Calculations on a free-standing (101) film of 6 cation layers cut from anatase (I41/amd) TiO2 (2×1 cell, bare) with r2SCAN+rVV10 (remark: not checked against measurements) yield a mean bond length in cation layer 1 (counted from the surface, mean of both faces) of 1.918 Å, a mean bond length in cation layer 2 (counted from the surface, mean of both faces) of 1.943 Å and a mean bond length in cation layer 3 (counted from the surface, mean of both faces) of 1.944 Å.
Calculations on a free-standing (100) film of 2 cation layers cut from antipolar orthorhombic (Pbca) Hf0.5Zr0.5O2 (indexed on a 10.0 × 5.2 × 5.1 Å cell, Hf and Zr in alternate planes, bare) with r2SCAN+rVV10 (remark: not checked against measurements) yield a mean bond length in cation layer 1 (counted from the surface, mean of both faces) of 2.068 Å.
Calculations on a free-standing (001) slab of polar orthorhombic (Pca21) ZrO2 with 6 cation layers ([001] polar axis, oxygen replaced with nitrogen on the positive face and with fluorine on the negative, 1 per face per 27 Å² cell) with r2SCAN+rVV10 (remark: not checked against measurements) yield a mean bond length in cation layer 1 (counted from the polarization's positive face) of 2.084 Å, a mean bond length in cation layer 2 (counted from the polarization's positive face) of 2.146 Å, a mean bond length in cation layer 3 (counted from the polarization's positive face) of 2.150 Å, a mean bond length in cation layer 4 (counted from the polarization's positive face) of 2.149 Å, a mean bond length in cation layer 5 (counted from the polarization's positive face) of 2.149 Å and a mean bond length in cation layer 6 (counted from the polarization's positive face) of 2.101 Å.
Calculations on a free-standing (010) film of 6 cation layers cut from monoclinic (P21/c) HfO2 (with 2 HCl taken up on each face per 26 Å² cell) with r2SCAN+rVV10 (remark: not checked against measurements) yield a mean bond length in cation layer 1 (counted from the surface, mean of both faces) of 2.195 Å, a mean bond length in cation layer 2 (counted from the surface, mean of both faces) of 2.129 Å and a mean bond length in cation layer 3 (counted from the surface, mean of both faces) of 2.126 Å.
Calculations on a free-standing (001) film of 4 cation layers cut from θ (C2/m) Al2O3 (indexed on a 11.8 × 2.9 × 5.6 Å cell, bare) with r2SCAN+rVV10 (remark: not checked against measurements; it may have no barrier to the lower form; only metastable) yield a mean bond length in cation layer 1 (counted from the surface, mean of both faces) of 1.866 Å and a mean bond length in cation layer 2 (counted from the surface, mean of both faces) of 1.844 Å.
With r2SCAN+rVV10, we obtain for a (0001)-cut slab of B4 (wurtzite, P63mc) GaN with 4 cationic layers and vacuum on both sides (2×2 cell, with 1 × (N³⁻ added on the positive face and N³⁻ taken off on the negative face) per 35 Å² cell) (remark: not checked against measurements) a mean bond length in cation layer 1 (counted from the polarization's positive face) of 1.965 Å, a mean bond length in cation layer 2 (counted from the polarization's positive face) of 1.952 Å, a mean bond length in cation layer 3 (counted from the polarization's positive face) of 1.945 Å and a mean bond length in cation layer 4 (counted from the polarization's positive face) of 1.884 Å.
Calculations on an unsupported (100) thin film of β-phase (C2/m) Ga2O3 with a thickness of 6 cation layers (indexed on a 12.2 × 3.0 × 5.8 Å cell, 2×1 cell, with 1 × (O replaced by 2 F) on each face per 35 Å² cell) with r2SCAN+rVV10 (remark: not checked against measurements) yield a mean bond length in cation layer 1 (counted from the surface, mean of both faces) of 1.881 Å, a mean bond length in cation layer 2 (counted from the surface, mean of both faces) of 1.930 Å and a mean bond length in cation layer 3 (counted from the surface, mean of both faces) of 1.930 Å.
With r2SCAN+rVV10, we obtain for a (11-20)-cut slab of B4 (wurtzite, P63mc) ZnO with 10 cationic layers and vacuum on both sides (4 H2O(ads) per side per cell, cell area 29 Å²) (remark: not checked against measurements) a mean bond length in cation layer 1 (counted from the surface, mean of both faces) of 2.005 Å, a mean bond length in cation layer 2 (counted from the surface, mean of both faces) of 1.964 Å, a mean bond length in cation layer 3 (counted from the surface, mean of both faces) of 1.972 Å, a mean bond length in cation layer 4 (counted from the surface, mean of both faces) of 1.968 Å and a mean bond length in cation layer 5 (counted from the surface, mean of both faces) of 1.970 Å.